Computed values

Q: What does PBEsol give for CdZnSi2O6 in R3?
A: The conduction-band effective mass is 0.31 m_0.

Task: estimate the PBEsol result for PbSnO3 in P4mm.
Answer: conduction-band effective mass 0.27 m_0

Task: estimate the PBE+D3(BJ) result for Al4Te2SeS in P3.
Answer: conduction-band effective mass 0.55 m_0

Q: What does LDA give for MgAl2SnO6 in R32 (under 4 GPa pressure)?
A: The conduction-band effective mass is 0.34 m_0.

Task: estimate the PBEsol result for HfTiSi2O8 in I-4m2 ((001) biaxial strain, ε = -1.2%) (remark: doubtful).
Answer: conduction-band effective mass 3.14 m_0

Task: estimate the LDA result for a sheet of Ga4N3Cl3 (+2% uniaxial strain along a shortest lattice vector).
Answer: conduction-band effective mass 0.35 m_0

Q: What does GFN1-xTB (tight binding) give for an ultrathin sheet of Zr2Se3S (biaxially strained in plane by -1.5%) (remark: doubtful)?
A: The conduction-band effective mass is 1.06 m_0.

Q: What does r²SCAN+D3(BJ) give for trigonal Se in P3_221 (under +6.75% shear between [1-100] and [0001]) (remark: doubtful: it relaxed to a cell whose proportions differ from the given one's by over 8%)?
A: The conduction-band effective mass is 0.22 m_0.

Q: What does r2SCAN give for half-Heusler NbFeSb?
A: The conduction-band effective mass is 0.32 m_0.

Task: estimate the PBE+D3(BJ) result for CaMg2Bi2 in P-3m1.
Answer: conduction-band effective mass 0.05 m_0

Q: What does r2SCAN give for YSc2InN4 in P2/m ((001) biaxial strain, ε = +1.2%)?
A: The conduction-band effective mass is 0.34 m_0.

Task: estimate the RPBE result for Sc5AlN6 in P31m.
Answer: conduction-band effective mass 0.48 m_0

Task: estimate the rev-vdW-DF2 result for ScGe2SbS5 in P3m1 (-1% biaxial strain in the (0001) plane).
Answer: conduction-band effective mass 0.75 m_0

Task: estimate the r2SCAN result for HfSnSi2O8 in P3.
Answer: conduction-band effective mass 1.00 m_0

Task: estimate the PBEsol result for InBN2 in P3m1.
Answer: conduction-band effective mass 0.18 m_0

Q: What does r2SCAN give for β-Si3N4?
A: The conduction-band effective mass is 0.49 m_0.
When Si3N4 (amorphous) is measured, the electron mass is 0.5 m_e (film, approximate value).